First-principles data

Calculations on Br2CaCl4CsIn (No. 5) with DFT (PBEsol) (remark: doubtful) yield a reciprocal of the direction-averaged inverse hole effective mass of 6.737 m₀.
With PET-MAD-S 1.6 (machine-learned potential), we obtain for HfSnZr (No. 129) a min. optical phonon freq. at Γ (imag. as negative) of 80.70 cm-1.
With HSE12, we obtain for BaSrSi (F-43m) an average electron effective mass of 0.96 m₀.
With BEEF-vdW, we obtain for Mg6La4CdAg (Fmm2) a ΔEf of -0.17 eV per atom.
Calculations on AsLiOSr2 (No. 123) with B1WC yield a theoretical electronic band gap of 0.67 eV.
Calculations on AgCu3 (No. 47) with PET-OMAD-S (machine-learned potential) yield a bulk elastic modulus of 143 GPa.
With HSE06 hybrid DFT, we obtain for Al2GaInLa (No. 63) a ΔEf of -0.43 eV per atom.
Calculations on V2Fe (Cmcm) with r2SCAN meta-GGA yield a min. optical phonon freq. at Γ (imag. as negative) of 173.1 cm-1.